Calculated properties

We ran scalar-relativistic r2SCAN on an isolated pair of neutral Mg and S atoms (lowest electronic state found) and found that its highest occupied orbital energy (0.9 Å apart) is -5.75 eV, its highest occupied orbital energy (1 Å apart) is -5.62 eV, its highest occupied orbital energy (1.1 Å apart) is -5.58 eV, its highest occupied orbital energy (1.2 Å apart) is -5.62 eV, its highest occupied orbital energy (1.3 Å apart) is -5.73 eV and its highest occupied orbital energy (1.4 Å apart) is -5.88 eV. When an isolated system of one neutral sulfur atom and one neutral rhenium atom (putative electronic ground state) is calculated with scalar-relativistic r2SCAN, the highest occupied orbital energy (0.25 Å apart) is -3.80 eV, the highest occupied orbital energy (0.3 Å apart) is -4.52 eV, the highest occupied orbital energy (0.35 Å apart) is -4.57 eV, the highest occupied orbital energy (0.4 Å apart) is -4.05 eV, the highest occupied orbital energy (0.45 Å apart) is -3.99 eV and the highest occupied orbital energy (0.5 Å apart) is -4.19 eV. We ran scalar-relativistic r2SCAN on an isolated system of one neutral hafnium atom and one neutral platinum atom (putative electronic ground state) and found that its highest occupied orbital energy (1 Å apart) is -4.33 eV, its highest occupied orbital energy (1.1 Å apart) is -4.18 eV, its highest occupied orbital energy (1.2 Å apart) is -4.02 eV, its highest occupied orbital energy (1.3 Å apart) is -4.00 eV, its highest occupied orbital energy (1.4 Å apart) is -3.74 eV and its highest occupied orbital energy (1.5 Å apart) is -3.79 eV. When an isolated system of one neutral iron atom and one neutral cadmium atom (putative electronic ground state) is calculated with scalar-relativistic r2SCAN, the highest occupied orbital energy (0.3 Å apart) is -5.88 eV, the highest occupied orbital energy (0.35 Å apart) is -6.00 eV, the highest occupied orbital energy (0.4 Å apart) is -6.01 eV, the highest occupied orbital energy (0.45 Å apart) is -5.47 eV, the highest occupied orbital energy (0.5 Å apart) is -5.84 eV and the highest occupied orbital energy (0.6 Å apart) is -4.66 eV. We ran scalar-relativistic r2SCAN on an isolated pair of neutral O and In atoms (lowest electronic state found) and found that its highest occupied orbital energy (1.8 Å apart) is -6.47 eV. We ran scalar-relativistic r2SCAN on an isolated pair of neutral O and Sn atoms (lowest electronic state found) and found that its highest occupied orbital energy (0.2 Å apart) is -6.10 eV, its highest occupied orbital energy (0.25 Å apart) is -5.82 eV, its highest occupied orbital energy (0.3 Å apart) is -5.63 eV, its highest occupied orbital energy (0.35 Å apart) is -5.17 eV, its highest occupied orbital energy (0.4 Å apart) is -4.06 eV and its highest occupied orbital energy (0.45 Å apart) is -3.15 eV. We ran scalar-relativistic r2SCAN on an isolated system of one neutral sulfur atom and one neutral krypton atom (putative electronic ground state) and found that its highest occupied orbital energy (1.1 Å apart) is -4.11 eV, its highest occupied orbital energy (1.2 Å apart) is -4.31 eV, its highest occupied orbital energy (1.3 Å apart) is -4.54 eV, its highest occupied orbital energy (1.4 Å apart) is -4.77 eV, its highest occupied orbital energy (1.5 Å apart) is -4.98 eV and its highest occupied orbital energy (1.6 Å apart) is -5.15 eV. We ran scalar-relativistic r2SCAN on an isolated system of one neutral zinc atom and one neutral osmium atom (putative electronic ground state) and found that its highest occupied orbital energy (0.35 Å apart) is -5.72 eV, its highest occupied orbital energy (0.4 Å apart) is -5.51 eV, its highest occupied orbital energy (0.45 Å apart) is -5.46 eV, its highest occupied orbital energy (0.5 Å apart) is -5.28 eV, its highest occupied orbital energy (0.6 Å apart) is -5.63 eV and its highest occupied orbital energy (0.7 Å apart) is -5.19 eV. We ran scalar-relativistic r2SCAN on an isolated pair of neutral Hf and Pb atoms (lowest electronic state found) and found that its highest occupied orbital energy (1.6 Å apart) is -4.93 eV, its highest occupied orbital energy (1.8 Å apart) is -4.85 eV, its highest occupied orbital energy (2 Å apart) is -4.89 eV, its highest occupied orbital energy (2.2 Å apart) is -4.68 eV and its highest occupied orbital energy (2.4 Å apart) is -4.35 eV. When an isolated system of one neutral beryllium atom and one neutral iron atom (putative electronic ground state) is calculated with scalar-relativistic r2SCAN, the highest occupied orbital energy (1.4 Å apart) is -4.07 eV, the highest occupied orbital energy (1.5 Å apart) is -3.95 eV, the highest occupied orbital energy (1.6 Å apart) is -3.85 eV, the highest occupied orbital energy (1.8 Å apart) is -4.24 eV and the highest occupied orbital energy (2 Å apart) is -4.41 eV. We ran scalar-relativistic r2SCAN on an isolated pair of neutral Ir and Pb atoms (lowest electronic state found) and found that its highest occupied orbital energy (0.45 Å apart) is -3.95 eV, its highest occupied orbital energy (0.5 Å apart) is -4.12 eV, its highest occupied orbital energy (0.6 Å apart) is -1.51 eV, its highest occupied orbital energy (0.7 Å apart) is -2.20 eV, its highest occupied orbital energy (0.8 Å apart) is -2.79 eV and its highest occupied orbital energy (0.9 Å apart) is -3.77 eV. When an isolated pair of neutral O and Na atoms (lowest electronic state found) is calculated with scalar-relativistic r2SCAN, the highest occupied orbital energy (0.7 Å apart) is -3.53 eV, the highest occupied orbital energy (0.8 Å apart) is -3.44 eV, the highest occupied orbital energy (0.9 Å apart) is -3.37 eV, the highest occupied orbital energy (1 Å apart) is -3.30 eV, the highest occupied orbital energy (1.1 Å apart) is -3.32 eV and the highest occupied orbital energy (1.2 Å apart) is -3.68 eV. We ran scalar-relativistic r2SCAN on an isolated pair of neutral Cr and Pd atoms (lowest electronic state found) and found that its highest occupied orbital energy (2 Å apart) is -4.53 eV and its highest occupied orbital energy (2.2 Å apart) is -4.75 eV. We ran scalar-relativistic r2SCAN on an isolated system of one neutral iron atom and one neutral arsenic atom (putative electronic ground state) and found that its highest occupied orbital energy (0.6 Å apart) is -3.00 eV, its highest occupied orbital energy (0.7 Å apart) is -5.36 eV, its highest occupied orbital energy (0.8 Å apart) is -5.17 eV, its highest occupied orbital energy (0.9 Å apart) is -5.28 eV, its highest occupied orbital energy (1 Å apart) is -4.55 eV and its highest occupied orbital energy (1.1 Å apart) is -3.82 eV. When an isolated system of one neutral sodium atom and one neutral manganese atom (putative electronic ground state) is calculated with scalar-relativistic r2SCAN, the highest occupied orbital energy (0.45 Å apart) is -5.69 eV, the highest occupied orbital energy (0.5 Å apart) is -5.53 eV, the highest occupied orbital energy (0.6 Å apart) is -5.29 eV, the highest occupied orbital energy (0.7 Å apart) is -5.07 eV, the highest occupied orbital energy (0.8 Å apart) is -5.00 eV and the highest occupied orbital energy (0.9 Å apart) is -3.64 eV. When an isolated system of one neutral beryllium atom and one neutral krypton atom (putative electronic ground state) is calculated with scalar-relativistic r2SCAN, the highest occupied orbital energy (0.1 Å apart) is -3.04 eV, the highest occupied orbital energy (0.125 Å apart) is -3.04 eV, the highest occupied orbital energy (0.15 Å apart) is -3.14 eV, the highest occupied orbital energy (0.2 Å apart) is -3.20 eV, the highest occupied orbital energy (0.25 Å apart) is -3.27 eV and the highest occupied orbital energy (0.3 Å apart) is -2.85 eV. When an isolated pair of neutral K and Fe atoms (lowest electronic state found) is calculated with scalar-relativistic r2SCAN, the highest occupied orbital energy (0.2 Å apart) is -4.14 eV, the highest occupied orbital energy (0.25 Å apart) is -4.08 eV, the highest occupied orbital energy (0.3 Å apart) is -2.87 eV, the highest occupied orbital energy (0.35 Å apart) is -2.68 eV, the highest occupied orbital energy (0.4 Å apart) is -2.47 eV and the highest occupied orbital energy (0.45 Å apart) is -2.28 eV. We ran scalar-relativistic r2SCAN on an isolated system of one neutral potassium atom and one neutral gold atom (putative electronic ground state) and found that its highest occupied orbital energy (2.2 Å apart) is -4.41 eV and its highest occupied orbital energy (2.4 Å apart) is -4.44 eV. We ran scalar-relativistic r2SCAN on an isolated system of one neutral chlorine atom and one neutral niobium atom (putative electronic ground state) and found that its highest occupied orbital energy (0.6 Å apart) is -3.94 eV, its highest occupied orbital energy (0.7 Å apart) is -3.87 eV, its highest occupied orbital energy (0.8 Å apart) is -3.95 eV, its highest occupied orbital energy (0.9 Å apart) is -3.93 eV, its highest occupied orbital energy (1 Å apart) is -3.73 eV and its highest occupied orbital energy (1.1 Å apart) is -3.35 eV. When an isolated pair of neutral Al and Re atoms (lowest electronic state found) is calculated with scalar-relativistic r2SCAN, the highest occupied orbital energy (1.2 Å apart) is -4.30 eV, the highest occupied orbital energy (1.3 Å apart) is -3.86 eV, the highest occupied orbital energy (1.4 Å apart) is -4.20 eV, the highest occupied orbital energy (1.5 Å apart) is -4.40 eV, the highest occupied orbital energy (1.6 Å apart) is -4.55 eV and the highest occupied orbital energy (1.8 Å apart) is -4.86 eV. When an isolated system of one neutral hydrogen atom and one neutral fluorine atom (putative electronic ground state) is calculated with scalar-relativistic r2SCAN, the highest occupied orbital energy (0.6 Å apart) is -10.97 eV, the highest occupied orbital energy (0.7 Å apart) is -10.69 eV and the highest occupied orbital energy (0.8 Å apart) is -10.41 eV. We ran scalar-relativistic r2SCAN on an isolated system of one neutral nitrogen atom and one neutral sodium atom (putative electronic ground state) and found that its highest occupied orbital energy (0.07 Å apart) is -9.80 eV, its highest occupied orbital energy (0.1 Å apart) is -9.45 eV, its highest occupied orbital energy (0.125 Å apart) is -9.32 eV, its highest occupied orbital energy (0.15 Å apart) is -9.24 eV, its highest occupied orbital energy (0.2 Å apart) is -9.07 eV and its highest occupied orbital energy (0.25 Å apart) is -5.89 eV. When an isolated pair of neutral Cr and Bi atoms (lowest electronic state found) is calculated with scalar-relativistic r2SCAN, the highest occupied orbital energy (2.2 Å apart) is -5.11 eV and the highest occupied orbital energy (2.4 Å apart) is -5.05 eV. When an isolated system of one neutral yttrium atom and one neutral platinum atom (putative electronic ground state) is calculated with scalar-relativistic r2SCAN, the highest occupied orbital energy (0.8 Å apart) is -3.04 eV, the highest occupied orbital energy (0.9 Å apart) is -2.96 eV, the highest occupied orbital energy (1 Å apart) is -2.89 eV, the highest occupied orbital energy (1.1 Å apart) is -2.87 eV, the highest occupied orbital energy (1.2 Å apart) is -2.83 eV and the highest occupied orbital energy (1.3 Å apart) is -2.76 eV. We ran scalar-relativistic r2SCAN on an isolated system of one neutral chromium atom and one neutral yttrium atom (putative electronic ground state) and found that its highest occupied orbital energy (0.6 Å apart) is -2.86 eV, its highest occupied orbital energy (0.7 Å apart) is -2.69 eV, its highest occupied orbital energy (0.8 Å apart) is -2.91 eV, its highest occupied orbital energy (0.9 Å apart) is -4.74 eV, its highest occupied orbital energy (1 Å apart) is -4.73 eV and its highest occupied orbital energy (1.1 Å apart) is -4.42 eV. We ran scalar-relativistic r2SCAN on the isolated neutral Tl–Tl diatomic system (putative electronic ground state) and found that its highest occupied orbital energy (1.6 Å apart) is -5.23 eV, its highest occupied orbital energy (1.8 Å apart) is -4.82 eV, its highest occupied orbital energy (2 Å apart) is -4.53 eV, its highest occupied orbital energy (2.2 Å apart) is -4.30 eV, its highest occupied orbital energy (2.4 Å apart) is -4.10 eV and its highest occupied orbital energy (2.6 Å apart) is -3.92 eV. We ran scalar-relativistic r2SCAN on an isolated system of one neutral rhodium atom and one neutral hafnium atom (putative electronic ground state) and found that its highest occupied orbital energy (1.4 Å apart) is -3.40 eV, its highest occupied orbital energy (1.5 Å apart) is -3.41 eV, its highest occupied orbital energy (1.6 Å apart) is -3.43 eV, its highest occupied orbital energy (1.8 Å apart) is -3.48 eV and its highest occupied orbital energy (2 Å apart) is -3.58 eV. When an isolated system of one neutral beryllium atom and one neutral technetium atom (putative electronic ground state) is calculated with scalar-relativistic r2SCAN, the highest occupied orbital energy (0.8 Å apart) is -3.79 eV, the highest occupied orbital energy (0.9 Å apart) is -3.69 eV, the highest occupied orbital energy (1 Å apart) is -3.60 eV, the highest occupied orbital energy (1.1 Å apart) is -4.43 eV, the highest occupied orbital energy (1.2 Å apart) is -5.03 eV and the highest occupied orbital energy (1.3 Å apart) is -5.33 eV. When an isolated system of one neutral oxygen atom and one neutral sulfur atom (putative electronic ground state) is calculated with scalar-relativistic r2SCAN, the highest occupied orbital energy (0.8 Å apart) is -4.37 eV, the highest occupied orbital energy (0.9 Å apart) is -4.39 eV, the highest occupied orbital energy (1 Å apart) is -4.62 eV, the highest occupied orbital energy (1.1 Å apart) is -4.96 eV, the highest occupied orbital energy (1.2 Å apart) is -5.37 eV and the highest occupied orbital energy (1.3 Å apart) is -5.80 eV. We ran scalar-relativistic r2SCAN on an isolated system of one neutral aluminum atom and one neutral osmium atom (putative electronic ground state) and found that its highest occupied orbital energy (0.25 Å apart) is -4.73 eV, its highest occupied orbital energy (0.3 Å apart) is -3.24 eV, its highest occupied orbital energy (0.35 Å apart) is -3.13 eV, its highest occupied orbital energy (0.4 Å apart) is -3.24 eV, its highest occupied orbital energy (0.45 Å apart) is -5.31 eV and its highest occupied orbital energy (0.5 Å apart) is -5.14 eV. We ran scalar-relativistic r2SCAN on an isolated pair of neutral Na and Te atoms (lowest electronic state found) and found that its highest occupied orbital energy (0.25 Å apart) is -3.22 eV, its highest occupied orbital energy (0.3 Å apart) is -2.99 eV, its highest occupied orbital energy (0.35 Å apart) is -1.93 eV, its highest occupied orbital energy (0.45 Å apart) is -1.85 eV, its highest occupied orbital energy (0.5 Å apart) is -2.01 eV and its highest occupied orbital energy (0.6 Å apart) is -2.99 eV. We ran scalar-relativistic r2SCAN on an isolated pair of neutral H and Ag atoms (lowest electronic state found) and found that its highest occupied orbital energy (1.2 Å apart) is -5.91 eV and its highest occupied orbital energy (1.3 Å apart) is -5.92 eV.